Calculated properties

Q: What does r2SCAN + SOC give for mobile electrons in Ge3Te2Se (space group P-3m1) (remark: The undoped crystal's own electrons and holes change the coefficient by 10 μV/K or more up to 10¹⁸ per cm³ at 300 K, up to 10¹⁹ at 600 K and up to 10²⁰ at 900 K, and the second set's often at heavier doping and lower temperature too. Those values, of which some even have their sign reversed, hang on the gap, and on giving electrons and holes the same relaxation time. r2SCAN usually makes a gap too narrow. HSE06 gives these bands a gap of 0.29 eV)?
A: The Seebeck coefficient (1e+19 cm⁻³ doping, 900 K) is -16 uV/K.

Q: What does r2SCAN + SOC give for electrons in SnGeTe2 (space group Pnma) (remark: The undoped crystal's own electrons and holes change the coefficient by 10 μV/K or more up to 10¹⁸ per cm³ at 300 K, up to 10¹⁹ at 600 K and up to 10²⁰ at 900 K, and the second set's often at heavier doping and lower temperature too. Those values hang on the gap, and on giving electrons and holes the same relaxation time. r2SCAN usually makes a gap too narrow. HSE06 gives these bands a gap of 0.47 eV)?
A: The Seebeck coefficient (1e+18 cm⁻³ doping, 900 K) is -109 uV/K, the Seebeck coefficient (1e+19 cm⁻³ doping, 900 K) is -143 uV/K, the Seebeck coefficient (1e+20 cm⁻³ doping, 900 K) is -200 uV/K and the Seebeck coefficient (1e+21 cm⁻³ doping, 900 K) is -92 uV/K.

Task: estimate the HSE06 + SOC result for holes in SrC2-II (space group C2/c).
Answer: Seebeck coefficient (1e+18 cm⁻³ doping, 900 K) 874 uV/K, Seebeck coefficient (1e+19 cm⁻³ doping, 900 K) 675 uV/K, Seebeck coefficient (1e+20 cm⁻³ doping, 900 K) 477 uV/K and Seebeck coefficient (1e+21 cm⁻³ doping, 900 K) 279 uV/K

Task: estimate the HSE06 + SOC result for holes in CuAuSe4 (space group P21/m).
Answer: Seebeck coefficient (1e+18 cm⁻³ doping, 900 K) -5 uV/K